First-principles data

At the r2SCAN+rVV10 with HSE06 band edges level, a W(i) center in 2H-molybdenum ditelluride [P6_3/mmc] (in the growth that favours it most, with chemical potentials relative to the elements of 0 eV for W) (remark: a lower state may be missing; the defect may not keep this charge in a larger cell; not checked against measurements) shows a formation energy with Fermi level at valence band top (charge -2) of 5.63 eV.
At the optB88-vdW//rev-vdW-DF2 level, CH3CH2CH3 adsorbed on Al-terminated Ni2Al3(10-11) (remark: the same calculation in rev-vdW-DF2 missed its lab check on binding energies) shows a harmonic free energy of adsorption at 10 Pa (200 °C) of 0.67 eV, a harmonic free energy of adsorption at 10 Pa (300 °C) of 0.88 eV and a harmonic free energy of adsorption at 10 Pa (400 °C) of 1.08 eV.
At the rev-vdW-DF2//r2SCAN+rVV10 level, the reaction 1/2 Br2(g) → Br(surface) on clean Mo(211) surface after uptake of 16.5 Br atoms/nm² (0.97 nm² cell) (remark: r2SCAN+rVV10 missed its lab check; a rebuilt layer, which a real surface needn't reach; r2SCAN+rVV10's magnetism here may be an artefact) shows a mean reaction energy (from zero up to this coverage) of -1.50 eV and a mean reaction energy (from 12.4 per nm² up to this coverage) of -0.35 eV.
According to HSE06, the (Pt(Si) + S(Si)) complex in diamond cubic silicon (charge -1, spin 1/2, about Cs symmetry, nucleus: Pt with 4 Si at 2.35 to 2.79 Å and 1 S at 2.40 Å, part of the defect and with the most spin) (remark: transition-metal guests' couplings missed their lab check; this charge is never the stable one; the orbital term is left out, and may be large) has an axial ¹⁹⁵Pt hyperfine coupling b (A∥ = a + 2b) of 267 MHz.
According to optB88-vdW//rev-vdW-DF2, the reaction AlH2(N(CH3)2)* → AlH(N(CH3)2)* + H* on Al/Cu-terminated θ-CuAl2(101) (remark: the same calculation in rev-vdW-DF2 missed its lab check) has an activation barrier from the adsorbed reactant of 0.44 eV and an energy of the transition state relative to the gas-phase reactant of -1.56 eV.
At the r2SCAN+rVV10 level, the reaction N-H* + Ti(NMe2)4 → N-Ti(NMe2)3* + HNMe2 (first ligand exchange) on (10-10)-oriented AlN functionalized with a single NH2 at every surface Al site and a single H at every surface N site (0.93 nm² cell) (remark: not checked against measurements) shows an adsorption energy before reaction (negative if bound) of -0.90 eV and a reaction energy (from the separated reactants to the separated products, at the best site found) of -0.48 eV.
At the r2SCAN+rVV10 level, S on O's site near the interface of amorphous HfO2 on monolayer MoS2 (5.5 Å into the amorphous HfO2 from interface 2, at a site bonded to 3 Hf) (remark: one site in one model; one charge is only metastable; not converged with the cell's size; its depth differs with its charge; the same calculation in HSE06 missed its lab check) shows a transition level above valence band of monolayer MoS2 (+2/+1) of 1.83 eV.
According to rev-vdW-DF2, the transition state of fluorine in-diffusion at the Co–Si-terminated CoSi2(110) surface (the most weakly bound atom of an adsorbed layer of 9.9 F atoms/nm² (8 per cell), with the others left on the surface, between its most stable site up to 2.15 Å deep and that 2.15 to 4.3 Å deep) (remark: the layer reconstructs the surface, and other reconstructions may be lower) has a vibrational frequency of F in the fixed host (lower of two modes across the path) of 234 cm⁻¹ and a vibrational frequency of F in the fixed host (higher of two modes across the path) of 459 cm⁻¹.
According to DLPNO-CCSD(T)/CBS//B3LYP-D4 plus ωB97M-V/SMD solvation, the aqueous reaction CH3COOH + Si(OH)3(OSiF3) → SiF3(OC(O)(CH3)) + Si(OH)4 (undissociated molecules at 1 mol/L in pure water, no explicit solvent) (remark: checked against only a few measurements) has a Gibbs energy of reaction at 25 °C of 39.7 kJ/mol.
At the harmonic transition-state theory on r2SCAN+rVV10//rev-vdW-DF2 level, the dissociation of adsorbed SiH3CH3 into adsorbed SiH2CH3 and H on Mo/Si-terminated tetragonal MoSi2(110) (remark: the same calculation in rev-vdW-DF2 missed its lab check on barriers; an earlier saddle may be higher) shows a log10 of the forward rate constant in s⁻¹ (200 °C) of 11.6, a log10 of the forward rate constant in s⁻¹ (300 °C) of 12.0, a log10 of the forward rate constant in s⁻¹ (400 °C) of 12.3, a log10 of the backward rate constant in s⁻¹ (300 °C, per site at unit coverages) of 13.1 and a log10 of the reaction probability per collision from the gas (300 °C) of 0.0.
According to ωB97M-V/C-PCM//B3LYP-D4, the H3PO4-aided aqueous reaction of water with the SiGe model cluster GeH3-SiH3 that breaks the Ge–Si bond (3 further explicit waters, etchant at 1 mol/L, direct path with no adduct) (remark: this method missed its lab check) has a Gibbs energy of the reactant complex relative to the separated reactants (25 °C) of 39.1 kJ/mol, a Gibbs energy of the transition state relative to the separated reactants (Ge-O forms, Ge-Si breaks and 2 H transfers, 25 °C) of 203.8 kJ/mol and a Gibbs energy of the product complex relative to the separated reactants (25 °C) of 35.5 kJ/mol.
According to HSE06, a Ta(i) center in Al7BN8 [Cm] (an ordered alloy) (remark: a lower state may be missing; the guest may have taken a host atom's site; this method missed its lab check on levels) has a zero phonon line (hole capture at charge +2) of 2.57 eV, a relaxation energy (hole capture at charge +2) of 0.69 eV, a mean phonon energy (hole capture at charge +2) of 90 meV, a lower bound on the Huang Rhys factor (hole capture at charge +2) of 7.7, a classical barrier to nonradiative capture (hole capture at charge +2) of 1.28 eV and an emission peak if radiative (hole capture at charge +2) of 1.88 eV.
According to r2SCAN+rVV10, the reaction NH3(g) → N(surface) + 3/2 H2(g) on clean InP(110) surface after uptake of 2.7 N atoms/nm² (1.47 nm² cell) (remark: this method missed its lab check on metals; a rebuilt layer, which a real surface needn't reach) has a mean reaction energy (from zero up to this coverage) of 1.06 eV.
According to RPBE ΔSCF on r2SCAN+rVV10 geometries, a C atom (in CH3; bonded to 3 H, and to 3 Cu of the surface; one of 2 alike) of the adsorbed product of the step AlMe2* → AlMe* + Me* (earlier: AlMe3 monomer dissociates at its bond to Me) on bare Cu(111) surface (coverage 1.14 per nm²) (remark: its lab check passed, but had no case like this; the product may have lower forms) has a core-level C 1s binding energy (from the Fermi level, calibrated to one measured line) of 283.79 eV.
According to transition-state theory with Eckart tunneling on r2SCAN-D4//ωB97X-D3(BJ), the gas-phase formation of MoH2Cl2 and SiH3Cl from MoHCl3 and SiH4 via ligand exchange (remark: not checked against measurements) has a log10 of the rate constant in cm³ molecule⁻¹ s⁻¹ (100 °C, high-pressure limit) of -25.4, a log10 of the rate constant in cm³ molecule⁻¹ s⁻¹ (200 °C, high-pressure limit) of -22.8, a log10 of the rate constant in cm³ molecule⁻¹ s⁻¹ (300 °C, high-pressure limit) of -21.0 and a log10 of the rate constant in cm³ molecule⁻¹ s⁻¹ (400 °C, high-pressure limit) of -19.8.
At the HSE06-D3(BJ) on r2SCAN+rVV10 geometries level, one Se atom on free-standing monolayer 1H-MoS2 with two S vacancies, one in each face and as close as they can be (remark: barely checked against measurements) shows a binding energy (at its deepest site, against the free atom, positive if bound) of 5.70 eV and an energy relative to an adatom on the pristine sheet (at its deepest site) of -4.09 eV.
According to r2SCAN, a Zn atom (bonded to 4 O at 1.91 to 2.37 Å) in amorphous gallium zinc oxide with an atomic Ga:Zn ratio of 1:2 (defect-free, quenched sample 3) (remark: such values missed their lab check; a learned potential made the glass) has a quadrupole coupling C_Q of ⁶⁷Zn of 39.8 MHz and a field-gradient asymmetry η of 0.42.
At the ωB97M-V/C-PCM//B3LYP-D4 level, the scission by aqueous OH⁻ of the Hf–N bond in a HfF3-NHHf(OH)3 cluster modeling the oxidized surface of hafnium nitride (3 further explicit waters, etchant at 1 mol/L, hydrolysis) (remark: this method missed its lab check; includes the metal's uptake of water; the metal may hold too few waters; forms with a further bridge, which can be much lower, were left out) shows a Gibbs energy of the reactant complex relative to the separated reactants (25 °C) of -330.7 kJ/mol, a Gibbs energy of the transition state relative to the separated reactants (Hf-N breaks, 25 °C) of -228.8 kJ/mol and a Gibbs energy of the product complex relative to the separated reactants (25 °C) of -327.5 kJ/mol.
At the r2SCAN+rVV10 level, a single Cu adatom on bare C54-TiSi2(001) (remark: this method missed its lab check on barriers; the search for paths was incomplete; a lower site may have been missed; the adatom is metastable, as it's lower once it enters or rearranges the surface; it may sink or react before it hops; a lower route may have been missed; the thin slab distorts; the surface is metastable, as it has a lower form) shows a hopping diffusion barrier in the second easiest direction of 1.433 eV.
According to HSE06 + one-dimensional multiphonon theory, a Cr(Sn) center in rutile tin dioxide (net spin 2 μB at charge 0 and 3 μB at charge -1) (remark: other routes probably dominate; such values missed their lab check badly, and real capture can be far faster) has a direct multiphonon capture cross-section at 300 K (electron capture at charge 0) of 2.9e-19 cm², a direct multiphonon capture cross-section at 150 K (electron capture at charge 0) of 3.9e-19 cm², a direct multiphonon capture cross-section at 450 K (electron capture at charge 0) of 2.6e-19 cm², a direct multiphonon capture coefficient at 300 K (electron capture at charge 0) of 7.2e-12 cm³/s, an activation energy of the capture cross-section near 300 K (electron capture at charge 0) of -0.01 eV and a direct multiphonon capture cross-section at 300 K (hole capture at charge -1) of 1.9e-15 cm².
At the harmonic transition-state theory on RPBE//rev-vdW-DF2 level, the reaction CHCHCCHCHCHCC* → CHCCHCHCHCC* + CH* on Rh(100) shows a log10 of the forward rate constant in s⁻¹ (200 °C) of 1.3, a log10 of the forward rate constant in s⁻¹ (300 °C) of 3.5, a log10 of the forward rate constant in s⁻¹ (400 °C) of 5.0 and a log10 of the backward rate constant in s⁻¹ (300 °C, per site at unit coverages) of -2.0.
According to r2SCAN, an In atom (bonded to 4 O at 2.01 to 2.14 Å) in amorphous indium gallium oxide with an atomic In:Ga ratio of 1:5 (defect-free, quenched sample 7) (remark: such values missed their lab check, which had only other elements; a learned potential made the glass) has a quadrupole coupling C_Q of ¹¹⁵In of -331 MHz and a field-gradient asymmetry η of 0.48.
At the r2SCAN with HSE06 band edges level, a Ni(Hf) center in hafnium silicate (HfSiO4) [I4_1/amd] (in the growth that favours it most, with chemical potentials relative to the elements of -1.31 eV for Ni and -9.45 eV for Hf) (remark: not checked against measurements) shows a formation energy with Fermi level at valence band top (charge +2) of 3.52 eV, a formation energy with Fermi level at valence band top (charge +1) of 4.25 eV, a formation energy with Fermi level at valence band top (charge -1) of 5.90 eV, a formation energy with Fermi level at valence band top (charge -2) of 7.90 eV and a formation energy with Fermi level in mid gap of 0.65 eV.
At the HSE06 on r2SCAN geometries level, an O atom (bonded to 4 Ga; 2.76 Å from the defect) at interstitial H (charge +1; as a hydroxyl; nearest metals Ga at 2.3 Å, Ga at 2.4 Å, Ga at 2.5 Å, Ga at 2.6 Å and Ga at 3.4 Å) in amorphous gallium zinc oxide with an atomic Ga:Zn ratio of 5:1 (remark: such values missed their lab check; a learned potential made the glass; includes a lasting rearrangement of the glass) shows a quadrupole coupling C_Q of ¹⁷O of 2.12 MHz.